formula	symmetry	system	method	remark	electron affinity (EA) [eV]
TlInF₃	C2/m, #12	(110) surface plane, 4.2 Å slab	HSEsol	-	2.85
Cd₃ZnS₃Te	Cm, #8	(010) surface plane, 6.2 Å slab	PBEsol	-	3.88
Ga4AlP4As	I-4m2	(100) surface, 5.8 Å film	PBEsol	-	5.10
SrB₂C₂	P4/mbm, #127	(100) surface plane, 8.1 Å slab	HSEsol+SOC	-	3.13
InSbO3	-	Ge substituting for In in a sheet, 1 in 6	HSE06	-	2.45
NaAlH4	I41/a	(101) surface, 13.5 Å film	HSE06	-	0.88
HRhS₂	-	free-standing 2D crystal	LAK	-	4.74
CrGeO₄	I4₁md, #109	(110) surface plane, 8.8 Å slab	HSE03	doubtful	8.02
YScO3	Pnma	(001) surface, 8.1 Å film	r2SCAN	-	1.93
LaLuO₃	P6₃/mmc, #194	(11-20) surface plane, 5.7 Å slab	PBEsol	-	1.74
NaPrO2	I41/amd	(001) surface, 5.4 Å film	r2SCAN	-	1.64
W₂MoS₄Te₂	-	neutral Te-on-S antisite defect (site 4 of 4) in a sheet, 27-site supercell	HSE06	doubtful	3.19
Y₂ScAlO₆	P2₁/c, #14	(010) surface plane, 5.5 Å slab	HSE06	-	2.13
CdSiN₂	Pna2₁, #33	(010) surface plane, 6.7 Å slab	HSE06	-	3.62
CaY₂Se₄	Imma, #74	(110) surface plane, 5.8 Å slab	MS1	-	2.93
In₄S₂Se₃Te	-	neutral Te-on-S antisite defect (site 1 of 2) in a sheet, 20-site supercell	PBEsol+D3(BJ)	doubtful	5.24